DFT results

With DFT (r2SCAN), we obtain for interstitial H in amorphous In-Ga-Zn oxide (In:Ga:Zn = 3:1:2) (charge -1, with H bonded to Zn at 1.71 Å, Ga at 1.76 Å, and 2.55 Å from the nearest O) (remark: a learned potential made the glass; this method's wavenumbers just missed their lab check) a highest harmonic wavenumber of H of 1350 cm-1 and a Bader charge of H of -0.49 e.